[r2SCAN meta-GGA] SrLaO4 [Cm], +0.75% biaxial strain in the (100) plane: lattice constant a = 6.942 Å, lattice constant b = 4.125 Å, lattice constant c = 6.861 Å, density = 4.948 g/cm³, mean distance to the nearest neighbour = 2.020 Å, longest distance from O to its first shell of neighbours = 2.611 Å
[r2SCAN meta-GGA] Ba4Pt [Pm-3m, No. 221]: lattice constant a = 6.376 Å, density = 4.770 g/cm³, mean distance to the nearest neighbour = 3.452 Å